- NdAlH6 in R-3m, (11-20) surface, 6.3 Å thick film: GGA-PBEsol surface formation energy 0.50 J m-2
- ScAg8Zn2 in C2/m, (110) surface, 11.9 Å thick film: r²SCAN work function Φ 4.12 eV
- Rh3Ga2Al2 in R-3m, (0001) surface, 20.2 Å thick film: HSE work function Φ 4.69 eV
- AlB2-type NbB2 in P6/mmm, Rh substituting for Nb, 1 in 8: r²SCAN density of states within about 0.4 eV of the Fermi energy 0.313 states/eV per atom